{"compound": "Ge5Si3C2", "space_group": "Cm, #8", "system": "(010) face, film 3.7 angstroms in thickness", "method": "PBE", "ionization potential (IP) [eV]": 4.99}
{"compound": "Li2CrO3", "space_group": "Cc", "system": "(010) surface, 12.7 Å film", "method": "r2SCAN", "E_vac − E_F [eV]": 5.34}